Calculated properties

Task: estimate the PBEsol result for Rh3NiGa2 in P-3m1.
Answer: lowest optical phonon at the zone centre (negative if imaginary) 102.4 cm⁻¹

Task: estimate the LDA result for RuIrCa in Imma.
Answer: density of states within about 0.4 eV of the Fermi level 1.213 states/eV per atom

Q: What does MS2 give for Fe12Si3Ge in Pm-3m (remark: doubtful: the cells may be in different spin or electronic states, so their differences needn't come from the stated change)?
A: The density of states within about 0.4 eV of the Fermi level is 0.772 states/eV per atom, the spin polarisation near the Fermi level is 58.48 % and the energy of mixing from Fe3Ge and Fe3Si in the Fm-3m structure is 2.033 meV/atom.

Q: What does SG4 give for neutral V_Ni (5-fold site) in Ni2HfSi2 in P4/nmm (40-atom host supercell)?
A: The density of states within about 0.4 eV of the Fermi level is 0.487 states/eV per atom.

Q: What does HISS give for the (001) surface of MnPt6Ni5 in P2/m (6.5 Å film) (remark: doubtful: the cells may be in different spin or electronic states, so their differences needn't come from the stated change)?
A: The net moment is 1.06 μB per atom.

Task: estimate the HSE06 result for the (010) surface of Sc3As2 in Pnma (3.9 Å film).
Answer: work function 3.45 eV

Task: estimate the PBE0 result for neutral V_Sr in Ti3Sr2BaO9 in P4/mmm (30-atom host supercell) (remark: doubtful: a hybrid seldom loses a moment, so this one has probably kept a false state from its start).
Answer: theoretical widest gap near the Fermi level 2.527 eV, theoretical gap between filled and empty levels 0.000 eV, net spin moment of the cell 0.000 μB and largest spin moment on one atom 0.087 μB

Task: estimate the HSE06 result for Ga3In3P2SbAs3 in P1.
Answer: theoretical band gap 0.73 eV

Q: What does SG4 give for a (110) slab of InSc2Mg in Pmmm (5.2-Å-thick slab)?
A: The density of states within about 0.2 eV of the Fermi level is 1.656 states/eV per atom.

Task: estimate the LDA result for a (10-11) slab of Ag2Pt in P-3m1 (9.2-Å-thick slab).
Answer: work function 4.95 eV

Q: What does HSE06 give for Mo2Te3S in Cm?
A: The theoretical band gap is 1.24 eV.

Task: estimate the PBEsol result for GaFe5P in P4/mmm.
Answer: density of states within about 0.4 eV of the Fermi level 0.818 states/eV per atom, spin polarisation near the Fermi level -61.35 % and largest spin moment on one atom 2.341 μB

Q: What does HSE06 give for ordered CsNa1.5Li0.5As in Pm?
A: The theoretical widest gap near the Fermi level is 0.845 eV and the theoretical gap between filled and empty levels is 0.845 eV.

Q: What does r²SCAN give for VTi2Hf3N6 in P3m1?
A: The density of states within about 0.4 eV of the Fermi level is 0.449 states/eV per atom.

Q: What does HSE06 give for O_N (next to 5 In and 1 Sc) in ordered Sc0.5In0.5N in Pmma (1/16 substitution)?
A: The substitution energy is -1.92 eV.

Q: What does r²SCAN+SOC give for a 2D sheet of ReMoSe4 in Pmmn (4L)?
A: The work function is 4.34 eV.